First-principles data

formula	case	method	remark	zirconium 3d5/2 core-electron binding energy shift (ΔCEBE) from the same level in the substrate [eV]
monoclinic ZrO2(-111) hydroxylated to 4.5 bridged OH groups/nm²	surface Zr atom (bonded to 6 O, and to F of the adsorbate; 1.4 Å below the adsorbate-free surface's top heavy atom; one of 2 alike) beside reacted F2 (split into 2 × F (on Zr)), coverage 0.75 per nm²	HSE06 ΔSCF on r²SCAN+rVV10 geometries	its lab check passed, but had no case like this; other products may be lower; less sure for a transition metal in a compound	0.21